First-principles data

- Sn2Te3 (Pnma), (103) surface: r²SCAN surface energy 0.12 J/m^2
- In4SnSe4 (Pa-3), (100) surface plane: r²SCAN surface energy 0.49 J/m^2
- matsubaraite (Sr4Ti5Si4O22) (C2/m), (311) surface plane: r²SCAN surface energy 1.15 J/m^2
- Sc3Co2In4 (P-6), (10-10) surface plane: r²SCAN surface energy 1.21 J/m^2
- Hf3Sn (P63/mmc), (20-21) surface plane: r²SCAN surface energy 1.66 J/m^2
- Zn2NiSeO6 (C2/c), (22-1) surface plane: r2SCAN+U surface energy 0.99 J/m^2
- KYGeS4 (P21), (011) surface plane: r²SCAN surface energy 0.29 J/m^2
- Sc9Ni5Ge8 (Immm), (013) surface plane, spin-restricted: r²SCAN surface energy 1.46 J/m^2